First-principles data

HSE06 gives the C interstitial near the Al₂O₃/4H-SiC(0001) interface (1.1 Å into the amorphous Al2O3 from interface 1, the Si face, (0001), of 4H-SiC against Al2O3, bonded to 1 Al + 2 O at charge +2, bonded to 3 Al + 1 O at charge -2) (remark: one site in one model; a metastable level; includes a wider rearrangement of the stack; the defect moves or rebonds away from this site; not converged with the cell's size; its depth differs with its charge; this method missed its lab check; includes rebonding) a vertical (-2 → -1) level relative to the valence band maximum of 4H-SiC of 0.02 eV, a Franck-Condon shift in the final state of the -2 → -1 charge transition of 1.76 eV and a mass-weighted displacement ΔQ between charge states -1 and -2 of 22.5 amu^½ Å.
HSE06 gives the C-for-Si substitution in the near-interface region of SiO₂ on polar-oriented 4H-SiC (1.3 Å into the amorphous SiO2 from interface 2, the C face, (000-1), of 4H-SiC against SiO2, at a site bonded to 4 O) (remark: one site in one model; a metastable level; involves a charge that breaks a bond of the interface's own; this method missed its lab check; includes rebonding) a vertical (-1 → 0) level relative to the valence band maximum of 4H-SiC of 0.52 eV, a Franck-Condon shift in the final state of the -1 → 0 charge transition of 2.12 eV and a mass-weighted displacement ΔQ between charge states 0 and -1 of 8.6 amu^½ Å.